## thermal ALD of Rh on Rh(100) using Rh(acac)(cod) and H2O, doses: 10 Pa for 2 s then 100 Pa for 10 s, with 5 s purges, acac: acetylacetonate, cod: 1,5-cyclooctadiene
a mean-field microkinetic model on rev-vdW-DF2 (worse than guessing on published processes) results
remark: this model missed its lab check; the model has no sink for the precursor's carbon, so any that stays limits growth; saturation is unsure, as dense layers rebuild the surface; no growth of Rh, with solid C favoured; that may be false, as this functional puts deposition too far uphill
net growth per cycle (GPC) of Rh at 100 °C: 0.00 atoms/nm²

## RhSi on Si-terminated RhSi(011) (MnP prototype, b < a < c) by thermal ALD (pulse order: Rh(acac)3, SiH3Cl), doses: 10 Pa for 2 s then 100 Pa for 10 s, with 5 s purges, acac: acetylacetonate
a mean-field microkinetic model on RPBE//rev-vdW-DF2 (worse than guessing on published processes) results
remark: this model missed its lab check; growth from the precursor alone may be false; the model has no sink for the precursor's carbon, so any that stays limits growth; some by-products' volatility is assumed; no growth of RhSi; that may be false, as this functional puts deposition too far uphill
net growth per cycle (GPC) of Rh at 100 °C: 0.00 atoms/nm²
net growth per cycle (GPC) of Si at 100 °C: 0.00 atoms/nm²
net growth per cycle (GPC) of Rh at 200 °C: 0.00 atoms/nm²
net growth per cycle (GPC) of Si at 200 °C: 0.00 atoms/nm²
net growth per cycle (GPC) of Rh at 300 °C: 0.00 atoms/nm²
net growth per cycle (GPC) of Si at 300 °C: 0.00 atoms/nm²